Computed values

Within BEEF-vdW on rev-vdW-DF2 geometries, an ordered monolayer of the sulfonic acid C18H38O3S (R-SO3H → RSO3* + H*, R = octadecyl, H* on a surface anion) on bare rutile GeO2(110) (3.74 molecules per nm², 2 per cell) (remark: this kind of calculation missed its lab check; sensitive to the slab's thickness; such changes were mostly too negative) is found to have a work function shift ΔΦ on coating (vacuum-level step, excluding band bending) of -1.16 eV.
The recoil ejection of O from the surface of O-modified Ge(100) (0.8 O atoms/nm² added to the clean p(2×2) buckled-dimer surface) (kick along the outward normal to the O atom, which has 2 O-Ge bonds to the surface and is outermost, 1.28 nm² cell at 0 K, one trajectory after a recoil of 7.036 eV) was studied in r²SCAN molecular dynamics, where its attractive force drawing O back to the surface after 82.37 fs equals 0.23 eV/Å.
wurtzite GaN alloyed with Mg and Ti at 8.33% and 8.33% of the cation sites, respectively ((0001) film at 0% biaxial strain, one quasi-random Ga40Mg4Ti4N48 cell, uniform polarization reversal through the layered hexagonal structure) was studied in r²SCAN+rVV10 (remark: not checked against measurements), where its ferroelectric switching barrier equals 456.0 meV per formula unit, its energy of the switched state referenced to the as-built state, dopants staying on the same sites equals 3.2 meV per formula unit and its spontaneous polarization P_s (half the switched charge along c) equals 130.9 μC cm⁻².
Within r2SCAN, a Ga atom (with a share of the trapped electrons; neighbours O at 1.86, 1.94 and 1.95 Å; nearest metal Ga at 2.53 Å; 1.42 Å from the defect) at an O vacancy with one H 2.6 Å away (charge -1; as H on metal; the missing O was bonded to 3 Ga; the metals nearest to the vacant site are Ga at 1.4 Å, Ga at 1.6 Å, Ga at 2.2 Å, Ga at 3.4 Å and Zn at 3.4 Å) in amorphous ternary oxide containing gallium and zinc in a mole ratio of 2 to 1 (remark: not checked against measurements; a learned potential made the glass; metals trap two of the electrons; without the cell's charged background, about 0.2 eV higher per unit of positive charge; with the core hole its sign may differ) is found to have an initial-state ΔBE(Ga 1s) vs. the Ga mean in the defect-free film of -0.06 eV and a defect-induced initial-state shift in the Ga 1s binding energy of the same atom of -0.28 eV.
A freestanding 0.76 nm thick membrane with (111) surface orientation, made of cobalt monosilicide (P2_13, No. 198) (12 atomic layers, unlike faces with the top one Co-terminated and cut 0.71 Å above the next Si layer, with 3 O atoms/nm² adsorbed in an ordered layer on the top face, 300 K, current along [10-1]) was studied in r2SCAN (remark: not checked against measurements; magnetic here, unlike the bulk, perhaps spuriously; functionals differ widely on its moments; very sensitive to the Fermi level), where its Sharvin conductance per unit width with E_F shifted by -0.2 eV equals 1.56 G₀/nm, its Sharvin conductance per unit width with E_F shifted by -0.1 eV equals 1.81 G₀/nm, its Sharvin conductance per unit width with E_F shifted by +0.1 eV equals 1.09 G₀/nm and its Sharvin conductance per unit width with E_F shifted by +0.2 eV equals 1.62 G₀/nm.
An O atom (bonded to 1 In, 1 Ga and 1 Zn; to 2 In, 1 Ga and 1 Zn without the defect; 2.29 Å from the defect) at an O vacancy (charge +2; the missing O was bonded to 2 In, 1 Ga and 1 Zn; nearest metals Zn at 2.0 Å, Ga at 2.5 Å, In at 2.6 Å, In at 2.7 Å and Ga at 2.8 Å) in non-crystalline In–Ga–Zn oxide with [In]:[Ga]:[Zn] = 2:1:2 was studied in LAK on r²SCAN geometries (remark: such values missed their lab check; a learned potential made the glass), where its NQCC C_Q for ¹⁷O equals 3.90 MHz.
H3PO4-induced B–O bond rupture in aqueous solution for the borosilicate glass model B(OH)2-OSi(OH)3 (4 further explicit waters, etchant at 1 mol/L, associative path) was studied in LC-ωPBE-D3(BJ)/SMD//B3LYP-D4 (remark: this method missed its lab check), where its Gibbs free energy change from the separated reactants to the product complex at 25 °C equals 34.7 kJ/mol.
A complex of a vacant O site and Ca on the Ga site in β-gallium oxide (C2/m, No. 12) (charge +3, spin 1, on the Ga site with 4 O at a mean 1.84 Å and the O site with 3 Ga at a mean 1.91 Å, about C1 symmetry, nucleus: Ga with 4 O at 1.81 to 1.91 Å, 1.91 Å from the atom with the most spin, mean of 2 alike) was studied in HSE06 (remark: the isotropic part lacks core polarization), where its A_iso(⁶⁹Ga) equals -37.1 MHz and its anisotropic part (A∥ − a_iso)/2 of the ⁶⁹Ga hyperfine interaction equals -0.57 MHz.
Within r2SCAN, a Zn atom (bonded to 4 O; 3.69 Å from the defect) at an O vacancy holding two H (charge 0; as two H on metals; the missing O was bonded to 2 Ga and 1 Zn; nearest metals Ga at 1.8 Å, Zn at 2.0 Å, Ga at 2.8 Å, Zn at 3.2 Å and Zn at 3.3 Å) in amorphous ternary oxide containing gallium and zinc in a mole ratio of 1 to 5 (remark: such values missed their lab check; a learned potential made the glass; includes a lasting rearrangement of the glass) is found to have a ⁶⁷Zn C_Q of 25.8 MHz and an electric field gradient asymmetry parameter of 0.29.
Within DD-r²SCAN, a complex of S at a substitutional site and Al at a substitutional site in silicon (in its lowest form at each charge) is found to have a lowest principal value of the force dipole tensor at defect charge q = 0 (positive when it dilates the crystal) of -0.6 eV, an intermediate principal elastic dipole component, charge 0 (sign convention: positive = expansive) of 0.8 eV and a highest principal component of the elastic dipole tensor, P_max (charge state 0, positive for expansion of the host) of 9.4 eV.
HCl/anatase-TiO2(001) (coverage 3.1 nm⁻², clean starting surface) (1.28 nm² cell) was studied in r²SCAN+rVV10 (remark: a rebuilt layer, which a real surface needn't reach; the starting surface has a lower form), where its mean atoms-in-molecules (AIM) charge by Bader partitioning for added H with O coordination number 1 equals 0.63 e and its r(H-O), average bond length for added H atoms bonded to 1 O equals 0.979 Å.
A Ga atom (bonded to 5 O; 3.88 Å from the defect) at an O vacancy holding one H (charge +1; as H on metal; the missing O was bonded to 1 In, 1 Ga and 2 Zn; nearest metals Zn at 1.9 Å, Zn at 1.9 Å, In at 2.2 Å, Ga at 2.5 Å and Ga at 3.6 Å) in non-crystalline In–Ga–Zn oxide with [In]:[Ga]:[Zn] = 1:4:1 was studied in LAK on r²SCAN geometries (remark: such values missed their lab check; a learned potential made the glass; the sign means little, as η is near 1), where its NQCC C_Q for Ga-71 equals 13.6 MHz.
A Ga atom (neighbours O at 1.83, 1.84 and 1.87 Å; H at 1.62 Å; nearest metal Zn at 2.78 Å; 1.62 Å from the defect) at an O vacancy with one H 2.1 Å away (charge +1; as H on metal; the missing O was bonded to 3 Ga; the metals nearest to the vacant site are Ga at 1.9 Å, Ga at 2.2 Å, Ga at 2.4 Å, Zn at 2.6 Å and Zn at 2.7 Å) in amorphous ternary oxide containing gallium and zinc in a mole ratio of 1 to 2 was studied in HSE06 on r²SCAN geometries (remark: such values missed their lab check; a learned potential made the glass; the sign means little, as η is near 1), where its NQCC C_Q for Ga-71 equals 10.0 MHz and its electric field gradient asymmetry parameter equals 0.94.
Within HSE06 (relaxed in HSE06), F occupying the oxygen site in a-InGaZnO4 cooled from the melt at 3 K/ps (at an O site originally bonded to Zn at 1.98 Å, In at 2.15 Å, In at 2.17 Å, In at 2.19 Å) (remark: a learned potential made the glass; not checked against measurements; one site in one model) is found to have a Fermi level, counted upwards from the conduction band minimum, at which the ion takes two electrons and parts into a neutral O vacancy and a distant ion (charge +1) of 0.80 eV.
Within r²SCAN+rVV10, a gain peak (mostly the symmetric C-H stretch of CH3 bonded to Al) in the infrared difference spectrum (after less before, reacting groups only, field normal to the surface, 20 cm-1 line width) of the step AlHMe2 → AlMe2* + H* on clean Mo(110) surface (1.1 nm² cell) (remark: not checked against measurements; the product may have lower forms) is found to have an integrated absorption intensity A gained per cell, as for one IR line of equal height of 6.7 km/mol.
the aqueous oxidation of the Si-Si bond of SiF-Si at a corner of a ten-atom cage cut from silicon and capped with H, as on a (111) face (a cluster model of silicon) by H2O2 with F⁻ (3 further explicit waters, etchant at 1 mol/L, its parts already together, multistep oxidation) was studied in ωB97M-V/SMD//B3LYP-D4 (remark: this method missed its lab check), where its gas-phase electronic energy term in the Gibbs free energy barrier ΔG‡ at 25 °C equals -27.5 kJ/mol, its continuum solvation contribution to the Gibbs energy of activation at 25 °C equals 54.7 kJ/mol, its ΔZPVE term in ΔG‡ (25 °C) equals -8.0 kJ/mol, its thermal enthalpy contribution to ΔG‡ at 25 °C equals 1.3 kJ/mol and its entropic barrier −TΔS‡ at 25 °C equals 51.8 kJ/mol.
Within r²SCAN on HSE06 geometries, a complex of Si on the Al site and Ca on the Al site in corundum (alumina) (charge +2, spin 1, about C1 symmetry, nucleus: O with 3 Al at 1.86 to 1.94 Å, 1 O at 2.13 Å and 1 Ca at 2.14 Å, 5.82 Å from the atom with the most spin) (remark: in a test radical the isotropic part was over 25% off the all-electron value) is found to have a ¹⁷O Fermi contact term of -41.2 MHz and an anisotropic part b of the ¹⁷O hyperfine interaction (A∥ = a_iso + 2b) of -33.9 MHz.
Within rev-vdW-DF2, adsorbed atomic N on an W-terminated, otherwise clean WC(0001) slab (coverage 1.14 per nm²) is found to have a shortest bond from adsorbate N to surface W of 2.00 Å.
Al on Hf's site next to N on O's site in HfO2 (Pca21) (charge +3, at a 3-fold site of O, C1 symmetry, local vibrational mode: the highest of 2) was studied in PBEsol at r²SCAN's lattice (remark: its lab check passed, but had no case like this), where its harmonic vibrational frequency equals 1141 cm⁻¹.
Within r2SCAN, an In atom (bonded to 6 O at 2.13 to 2.41 Å) in amorphous ternary oxide containing indium and zinc in a mole ratio of 5 to 1 (defect-free, quenched sample 5) (remark: such values missed their lab check, which had only other elements; a learned potential made the glass) is found to have a C_Q(¹¹⁵In) of -176 MHz and an electric field gradient asymmetry parameter of 0.64.
The reaction Si(CH3COO)* + CH3COOH(g) → Si(CH3COO)2* + H* (on O) at a top Si atom (originally bonded to 4 O) on a-SiO2 carrying 1.4 free OH nm⁻² (1.45 nm² cell) was studied in ωB97M-V//r²SCAN+rVV10 (remark: not checked against measurements; a state may be metastable; another Si also takes a fifth neighbour, which the equation doesn't show; one patch of a glass that a learned potential made; the site is in a strained three-membered ring; the surface is metastable, as it has a lower form), where its reaction energy of the ligand uptake step equals -0.72 eV.
Si on Se's site in free-standing monolayer GaSe was studied in rev-vdW-DF2 (remark: a lower bound, as the guest's own compounds aren't counted; not checked against measurements), where its energy of formation when neutral, gallium-rich, taking silicon from its diamond-structure crystal equals 1.57 eV and its energy of formation when neutral, selenium-rich, taking silicon from its diamond-structure crystal equals 2.63 eV.
Pb/Al(100) (single adatom) was studied in PBEsol (remark: the same calculation in r2SCAN+rVV10 missed its lab check on metal adatoms), where its E_b of the adatom relative to the free atom (negative = bound) equals -3.776 eV.
Within r²SCAN+rVV10, the etch step (*N)2(*NH)HfF + HF(g) → (*N)2HfF2···*NH2 (HF adding across the Hf-N back bond (to *NH); Hf in place of the reacting Si atom; the site also has a dative bond to *NH) on β-Si3N4(0001) with 6.0 NH2 and 6.0 NH per nm² (1.50 nm² cell) (remark: this method missed its lab check on barriers) is found to have a forward barrier from the adsorbed state of 0.66 eV, an E_TS (relative to separated reactants) of -0.16 eV, an E_a (reverse) of 1.58 eV and an overall barrier height (largest energy of any state relative to any preceding state) of 0.66 eV.
Within HSE06 on r²SCAN geometries, an O atom (bonded to 2 In and 1 Ga at 1.82 to 2.23 Å) in amorphous In-Ga oxide (In:Ga = 3:1) (defect-free, quenched sample 8) (remark: such values missed their lab check; a learned potential made the glass) is found to have a NQCC C_Q for ¹⁷O of 5.54 MHz.
Within HSE06, a silicon vacancy near the interface between SiO2 and Si0.75Ge0.25(001) strained to the Si lattice (0.9 Å into the Si0.75Ge0.25 from interface 1) (remark: one site in one model; the defect moves or rebonds away from this site; includes a wider rearrangement of the stack; this method missed its lab check) is found to have a thermodynamic charge-state transition energy (0/-1) from the valence band top of Si0.75Ge0.25 of 0.65 eV.
a lone Co adatom on 3% biaxially compressed Cu(110) was studied in transition-state theory on RPBE with r²SCAN+rVV10's prefactor (remark: not checked against measurements), where its jump rate per path in the next-easiest direction after the easiest at 25 °C equals 1.8e-08 s⁻¹, its jump rate per path in the next-easiest direction after the easiest at 100 °C equals 0.00023 s⁻¹, its jump rate per path in the next-easiest direction after the easiest at 250 °C equals 11 s⁻¹ and its jump rate per path in the next-easiest direction after the easiest at 400 °C equals 4300 s⁻¹.
TS1 for hydrolysis of the Si-N bond by water in the silicon nitride cluster SiF3-N(SiH3)2, aqueous (no further explicit waters, etchant at 1 mol/L, associative path; at this point: Si-O forms) was studied in ωB97M-V/SMD//B3LYP-D4, where its Wiberg bond index of the Si–N bond to the leaving group equals 0.80, its charge of the central Si in Knizia's intrinsic atomic orbital scheme equals 2.02 e, its IAO charge on the leaving N equals -1.35 e and its Wiberg bond order of the Si–O bond being formed equals 0.19.
An O atom (bonded to H and C, and to La of the surface; donating an H bond to O) of intact adsorbed HCOOH on hydroxylated hexagonal La2O3(0001) (10.0 OH/nm²) (coverage 0.83 per nm²) was studied in r²SCAN on r²SCAN+rVV10 geometries (remark: one of several forms of this termination; the surface is metastable, as it has a lower form; at best metastable, as a reacted form is lower; a bond of the surface opens; a little less sure, as it converged slowly), where its final-state Bader charge of O, including the core-hole charge equals -0.77 e and its extra electrons in the adsorbate's Bader volumes with the core hole relative to the ground state (overestimate of charge transfer) equals 0.28.
An O atom (bonded to 2 Al at 1.77 to 1.88 Å and 1 Ga at 1.85 Å; 4.7 Å from the defect's centre; 0.5 Å into the amorphous Al2O3 from the interface) at an O vacancy (charge 0; 1.4 Å into the amorphous InGaZn4O7 from the interface) in a stack of amorphous Al2O3 on amorphous InGaZn4O7 was studied in r²SCAN ΔSCF on HSE06 geometries (remark: atoms' shifts narrowly missed their lab check; one small model of the interface), where its E_B(O 1s, with defect) − E_B(O 1s, same atom without defect) equals -0.01 eV.
Mn_4/MgO(100) (clean surface) (lowest form found, unreacted with the surface) was studied in r²SCAN+rVV10 (remark: this method missed its lab check), where its energy gain per atom on clustering of isolated adatoms (positive if clustering is favorable) equals 0.72 eV, its adatom detachment energy (one atom, final state an isolated adatom) equals 1.33 eV, its cluster binding energy per atom with respect to atoms in vacuum (> 0 if bound) equals 1.70 eV and its fragmentation energy, N → 2 + 2 atoms, both fragments adsorbed equals 1.52 eV.
initially bare m-WO3(001) after adsorption of 5.5 HBr/nm² (1.08 nm² cell) was studied in r²SCAN+rVV10, where its mean net atomic charge (Bader) before modification, surface O that gains 3 added H neighbours equals -0.79 e and its average Bader charge on surface O atoms with 3 added H, after surface modification equals -1.20 e.